With DFT (r2SCAN), we obtain for a zinc-on-indium substitution (Zn_In) (11-fold site) in Au7In6Sn2 [R3] (substitution level 1/12) a density of states within about 0.4 eV of the Fermi energy of 0.368 states/eV per atom.
With HSE03, we obtain for a potassium-on-yttrium substitution (K_Y) (15-fold site) in Y5Si3 [P63/mcm] (substitution level 1/20) a density of states within about 0.4 eV of the Fermi energy of 0.499 states/eV per atom.
With HSE12s, we obtain for neutral antisite calcium on the zinc sublattice (Ca_Zn) in Ca6ZnAl [C2/m] (32-atom supercell) a density of states within about 0.4 eV of the Fermi energy of 0.681 states/eV per atom.
With hybrid DFT (HSE06), we obtain for a neutral cobalt vacancy (V_Co) in Sc5Co2As [Fmmm] (32-atom supercell) a density of states within about 0.4 eV of the Fermi energy of 0.629 states/eV per atom.
Calculations on a manganese-on-iridium substitution (Mn_Ir) (site 1 of 3) in La2TiIr4Ge3 [C222] (substitution level 1/12) with hybrid DFT (HSE06) yield a density of states within about 0.4 eV of the Fermi energy of 0.508 states/eV per atom, a spin polarization ratio near the Fermi energy of -1.57 %, a total spin moment per cell of 3.451 μB and a largest atomic spin magnetic moment of 4.078 μB.
With HSE03, we obtain for a hafnium-on-scandium substitution (Hf_Sc) in ScTaAl4 [F-43m] (substitution level 1/4) a density of states within about 0.4 eV of the Fermi energy of 0.260 states/eV per atom.
With r²SCAN+D3(BJ), we obtain for 3R-NbSe2 a density of states within about 0.4 eV of the Fermi energy of 0.712 states/eV per atom.
Calculations on Sr2Au [I4/mcm] with DFT (r2SCAN) yield a density of states within about 0.4 eV of the Fermi energy of 0.746 states/eV per atom.
With MVS, we obtain for a neutral Y vacancy (next to 2 Al and 2 Se) in Y4AlSe2 [P21/m] (28-atom cell) a density of states within about 0.4 eV of the Fermi energy of 0.619 states/eV per atom.
Calculations on cubic perovskite BaMoO3 [Pm-3m] with optB88-vdW yield a density of states within about 0.4 eV of the Fermi energy of 0.414 states/eV per atom.
With DFT (r2SCAN), we obtain for a manganese-on-iron substitution (Mn_Fe) (10-fold site) in Fe6B2Si [Immm] (substitution level 1/24) a density of states within about 0.4 eV of the Fermi energy of 0.583 states/eV per atom, a spin polarization ratio near the Fermi energy of -33.60 %, a total spin moment per cell of 54.49 μB and a largest atomic spin magnetic moment of 2.953 μB.
With DFT-PBEsol, we obtain for Ti3Pd4Al [Pmma] a density of states within about 0.4 eV of the Fermi energy of 0.994 states/eV per atom, a spin polarization ratio near the Fermi energy of 2.77 % and a largest atomic spin magnetic moment of 0.354 μB.